Simulation summary

Formula & System & Method & Mean bond length from Hg to the ligand's amine N [Å] & Mean bond length from Hg to hydroxide [Å] & Number of hydrogen bonds donated to the outer waters & Number of hydrogen bonds accepted from the outer waters \\
\hline
[Hg(C$_{2}$H$_{8}$N$_{2}$)(OH)]+ in water & T-shaped, singlet, ligand bound by 2 amine N; ligand, in any protonation state: ethylenediamine & B3LYP-D4/C-PCM with 12 explicit outer waters & 2.348 & 2.059 & 4 & 2 \\